compound  symmetry  system  functional  minimum I–I separation [Å]
In₄Ga₄Te₇I  P1, no. 1  middle dopant–dopant configuration  PBEsol  4.399